Simulation summary

We ran a hydrogen-like model (on r²SCAN's band mass) on a Li(i) center in InAlP2 (space group P-4m2, no. 115) (remark: a hydrogen-like estimate) and found that its donor level below the CBM is 0.05 eV and its energy separation between the deepest defect level and the nearest band edge is 0.05 eV. We ran r²SCAN, against HSE06's band edges on a N(i) center in rocksalt zinc oxide and found that its donor level below the CBM is 1.00 eV, its acceptor CTL w.r.t. VBM is 2.14 eV and its energy separation between the deepest defect level and the nearest band edge is 1.00 eV. When an Ag(In) center in In3AlP4 (space group P-43m, no. 215) is calculated with r²SCAN, against HSE06's band edges, the donor level below the CBM is 1.96 eV and the energy separation between the deepest defect level and the nearest band edge is 0.82 eV. We ran a hydrogen-like model (on r²SCAN+rVV10's band mass) on a Mg(i) center in HgCd3S4 (space group P-43m, no. 215) (remark: a hydrogen-like estimate) and found that its donor level below the CBM is 0.01 eV and its energy separation between the deepest defect level and the nearest band edge is 0.06 eV. When a Cr(Ga) center in ZnGaAlO4 (space group Imma, no. 74) is calculated with r²SCAN, against HSE06's band edges, the donor level below the CBM is 3.43 eV and the energy separation between the deepest defect level and the nearest band edge is 1.67 eV. We ran r²SCAN, against HSE06's band edges on an Ar(i) center in Al7BN8 (space group Cm, no. 8) and found that its donor level below the CBM is 2.60 eV, its acceptor CTL w.r.t. VBM is 3.85 eV and its energy separation between the deepest defect level and the nearest band edge is 2.49 eV. When a Li(i) center in ε-bismuth oxide is calculated with a hydrogen-like model (on r²SCAN's band mass) (remark: a hydrogen-like estimate), the donor level below the CBM is 0.01 eV and the energy separation between the deepest defect level and the nearest band edge is 0.01 eV. When Sn on Se's site in Cd4Se3S (space group Pmn21) is calculated with r²SCAN+rVV10, against HSE06's band edges, the donor level below the CBM is 0.66 eV, the acceptor CTL w.r.t. VBM is 1.42 eV, the energy separation between the deepest defect level and the nearest band edge is 0.66 eV, the defect emission peak energy is 0.52 eV and the classical capture barrier height in the configuration coordinate diagram is 0.12 eV.